Formula	Space group	System	Method	Remark	Axial ⁹¹Zr hyperfine coupling b (A∥ = a + 2b) [MHz]
HfZrO4 (HZO)	#7	La incorporated on the Hf sublattice complexed with Y incorporated on the Zr sublattice, polar orthorhombic phase, Hf and Zr in alternate (001) planes, charge -1, spin 1/2, about C1 symmetry, nucleus: Zr with 7 O at 2.04 to 2.22 Å, 3.19 Å from the atom with the most spin	PBEsol on HSE06 geometries	this charge is never the stable one; the defect's images may have set the spin's place; the isotropic part lacks core polarization	-0.34
m-zirconia	-	Cl incorporated on the O sublattice complexed with interstitial O, charge -2, spin 1/2, on the O site with 3 Zr at a mean 2.09 Å, about C1 symmetry, nucleus: Zr with 7 O at 2.05 to 2.28 Å, 5.63 Å from the atom with the most spin	PBEsol on HSE06 geometries	hardly checked against measurements for such a metal; the orbital term is left out, and may be large; the isotropic part lacks core polarization	0.40